DFT results

PbTiO3 with the perovskite structure, epitaxial (110) film, 0% in-plane biaxial strain, P1 symmetry by HSE06 on r2SCAN+rVV10 geometries (remark: not checked against measurements) -> calculated band gap 2.95 eV
SiH3N(CH3)2* → N(CH3)2* + SiH3* on Mo3Si(110) with Si termination and a CO precoverage of 3.0 per nm², cell cross-section 1.35 nm^2 by RPBE//rev-vdW-DF2 -> reaction barrier measured from the adsorbed reactant 1.60 eV, transition-state energy relative to the gas-phase reactant 0.57 eV, transition-state destabilisation relative to the clean surface, both energies referenced to the gas (positive = less stable) 0.08 eV